Computed values

With RPBE ΔSCF on r2SCAN+rVV10 geometries, we obtain for a surface Ti atom (bonded to 5 N, and to C of the adsorbate; 0.1 Å below the adsorbate-free surface's top heavy atom) beside intact adsorbed MgCp2 on clean TiN(100) surface (coverage = 0.86/nm2) (remark: its lab check passed, but had no case like this; partly dissociated, with a bond stretched by over 18%; its calibration, in a metal, may not carry over) a core-level Ti 2p3/2 binding energy (from the Fermi level, calibrated to one measured line) of 454.85 eV.
With r2SCAN+rVV10, we obtain for a free-standing (100) film of 8 cation layers cut from tetragonal (P42/nmc) Hf0.5Zr0.5O2 (indexed on a 3.6 × 3.6 × 5.2 Å cell, Hf and Zr in alternate planes, with 1 × (O added as a peroxide) on each face per 37 Å² cell) (remark: not checked against measurements; it may have no barrier to the lower form; only metastable) a mean bond length in cation layer 1 (counted from the face with the higher vacuum level) of 2.099 Å, a mean bond length in cation layer 2 (counted from the face with the higher vacuum level) of 2.169 Å, a mean bond length in cation layer 3 (counted from the face with the higher vacuum level) of 2.164 Å, a mean bond length in cation layer 4 (counted from the face with the higher vacuum level) of 2.157 Å, a mean bond length in cation layer 5 (counted from the face with the higher vacuum level) of 2.157 Å and a mean bond length in cation layer 6 (counted from the face with the higher vacuum level) of 2.163 Å.
Calculations on an Al atom (bonded to 4 O at 1.77 to 1.88 Å; 2.0 Å from the defect's centre; 2.8 Å into the amorphous Al2O3 from the interface at the Ga face (0001) of Al0.25Ga0.75N) at an O vacancy (charge +1; spin moment 1 μB; 3.0 Å into the amorphous Al2O3 from the interface at the Ga face (0001) of Al0.25Ga0.75N) in a stack of Al2O3 on (0001) Al0.25Ga0.75N with HSE06 ΔSCF (remark: atoms' shifts narrowly missed their lab check; one small model of the interface; the glass has partly ordered; the mean of any spin-split line; the frozen core made Al's shifts 12% off in test molecules; includes this model's interface dipole) yield a core-level Al 2p binding-energy shift (relative to the mean line inside the Al0.25Ga0.75N without the defect) of 0.76 eV.
Calculations on ZrN (Fm-3m) (under (110)[1-10] shear, all other stress components relaxed) with r²SCAN (remark: this method missed its lab check; in r2SCAN an instability sets in before the peak) yield an ideal shear strength (first peak of the true stress) of 26.3 GPa and a ratio of the ideal strength to the shear modulus of 0.126.
With r2SCAN on r2SCAN+rVV10 geometries, we obtain for one Kr atom in MgSiO3 in the amorphous state (at one cell's bottleneck, in a ring of 3 Mg, 6 Si and 9 O atoms, centred 1.11 Å from the nearest atom of the undisturbed glass, closest contact Kr to O 2.61 Å) (remark: not checked against measurements; a learned potential made the glass; bonds of the glass change; a lower path may be missing) a barrier to permeation (highest point of the easiest path through the glass, relative to the free gas) of 4.66 eV and a barrier to diffusion (highest point of the easiest path through the glass, relative to the lowest site) of 3.20 eV.
With binary-encounter-Bethe (BEB) theory on G0W0 levels//ωB97X-D3(BJ), we obtain for gaseous SnF4(NMe3) (name: tetrafluoro(trimethylamine)tin) (remark: this method missed its lab check) a peak total electron-impact ionization cross section of 17.9 Å².
Calculations on the reaction AlBrCl* → AlCl* + Br* on Al-terminated D023-ZrAl3(110) with r2SCAN+rVV10//rev-vdW-DF2 (remark: this method puts whole depositions too far uphill) yield a reaction energy (each species adsorbed separately) of -0.01 eV.
With r²SCAN, we obtain for a pair of substitutional tantalum (replacing molybdenum) and interstitial nitrogen atoms in Mo (Im-3m) (separated by 2.19 Å, 4 host atoms adjacent to both, 5 Mo around N, 108-site supercell) a change in the relaxation volume on pairing of -0.1 Å³, a largest displacement of a host atom of 0.36 Å, a Bader charge of Ta of 0.79 e, a shortest Ta-Mo distance of 2.77 Å, a displacement of Ta off the lattice site of 0.07 Å and a Bader charge of N of -1.55 e.